First-principles data

clean α-Al2O3(0001), surface Al atom (bonded to 3 O, and to N of the adsorbate; 0.3 Å above the adsorbate-free surface's top heavy atom; one of 2 alike) beside intact adsorbed Ta(NtBu)(NEt2)3, adsorbed at a surface density of 0.73 × 10¹⁴ per cm²
functional: r2SCAN+rVV10
remark: partly dissociated, with a bond stretched by over 18%
shortest bond length Al-O: 1.72 Å
longest bond length Al-O: 1.74 Å
bond length Al-N (to the adsorbate): 1.90 Å